Simulation summary

1. Mo2Se3Te, neutral Te vacancy in a sheet, 36-atom cell: vdW-DF2 (remark: doubtful) ionization energy 5.77 eV
2. BaAs$_2$P [C2/m, No. 12], (001)-oriented surface, 13.5 Å thick film: GGA-PBEsol ionization energy 3.66 eV
3. Cs$_2$Al$_2$P$_2$S [C2/m, No. 12], (010)-oriented surface, 5.9 Å thick film: GGA-PBEsol ionization energy 3.85 eV
4. In$_2$STe$_2$ [Imm2, No. 44], (100)-oriented surface, 6.5 Å thick film: EV93 ionization energy 5.36 eV
5. silver indium gallium telluride Ag$_2$InGaTe$_4$ [I$\bar{4}$2m, No. 121], (100)-oriented surface, 6.3 Å thick film: HSE ionization energy 5.21 eV
6. KAcSeTe [R3m], (11-20) surface, 9.3 Å film: HSE ionization energy 4.87 eV
7. α-V$_2$O$_5$ [Pmmn, No. 59], (100)-oriented surface, 5.3 Å thick film: HISS ionization energy 10.11 eV
8. lead aluminum zirconium oxide PbAl$_2$ZrO$_6$ [P$\bar{3}$m1, No. 164], (11$\bar{2}$0)-oriented surface, 5.2 Å thick film: r²SCAN ionization energy 4.73 eV
9. Ga$_6$Te$_4$SeS, nanosheet: r2SCAN+D4 (remark: doubtful) ionization energy 5.57 eV
10. calcium magnesium tungsten nitride Ca$_2$MgWN$_4$ [Pmn2$_1$, No. 31], (110)-oriented surface, 9.5 Å thick film: HSE ionization energy 4.13 eV
11. yttrium molybdenum nitride YMoN$_3$ [P2$_1$/m, No. 11], (110)-oriented surface, 11.9 Å thick film: vdW-DF-cx ionization energy 5.53 eV
12. bismuth fluoride BiF$_3$ [P$\bar{3}$c1, No. 165], (0001)-oriented surface, 10.7 Å thick film: DFT-LDA ionization energy 8.70 eV
13. GeTe$_2$ [I$\bar{4}$2d, No. 122], (110)-oriented surface, 12.4 Å thick film: HSE ionization energy 5.34 eV
14. potassium iron silver fluoride KFeAgF$_6$ [C2, No. 5], (100)-oriented surface, 8.8 Å thick film: HSE12 ionization energy 9.32 eV
15. ZnInAsSe [R3m, No. 160], (11$\bar{2}$0)-oriented surface, 8.3 Å thick film: r2SCAN+SOC ionization energy 5.52 eV
16. silver zinc aluminum selenide AgZn$_2$AlSe$_4$ [I$\bar{4}$2m, No. 121], (100)-oriented surface, 14.4 Å thick film: vdW-DF-cx ionization energy 5.53 eV